Simulation summary

## BaSrPtO3 (space group C2/m, No. 12)
DFT-HSE06 results
volume: 16.3 Å³/atom

## ZrIr2Pt (space group P4/mmm, No. 123)
PET-OMat-S (machine-learned potential) results
volume: 15.9 Å³/atom

## FrAu2CuSe2 (space group C2/m, No. 12)
DFT-PBEsol results
volume: 30.7 Å³/atom

## MgSnSbBi (space group R3m, No. 160)
DFT (LDA) results
volume: 34.6 Å³/atom

## MnCo4InGa2 (space group Pmmm)
DFT-PBEsol results
volume: 12.2 Å³/atom

## Ga4NAs3 (space group Pmm2, No. 25)
PET-MAD-S 1.6 (machine-learned potential) results
volume: 19.4 Å³/atom

## ordered Hf0.5Zr0.5Ge (space group P4/mmm, No. 123)
DFT-PBEsol results
volume: 19.6 Å³/atom

## KGaH2 (space group Cmcm, No. 63)
SG4 results
volume: 17.8 Å³/atom